Formula, Space group, System, Method, Result
MnFe2 intermetallic, #164, +1.5% biaxial strain in the (0001) plane, WC, mean density of states in a window of roughly ±0.2 eV centred on EF 1.274 states/eV per atom; average electron speed at the Fermi level 2.700 10⁵ m/s; spin polarization P close to the Fermi level 51.61 %; maximum local spin moment 2.117 μB
AlB5N6, #38, at 4.5 GPa, PBE+D3(BJ), longest center-to-vertex distance in the N coordination polyhedron 1.535 angstrom; volume change -9.364 %
ordered Mg0.25Zn0.75S, #156, -1.5% biaxial strain in the (0001) plane, PBEsol, E_strain 4.030 meV atom⁻¹; avg. in-plane stress (+ = tension) -2.185 GPa
In3PSb2, #119, -, PBE, calculated bandgap energy 0.00 eV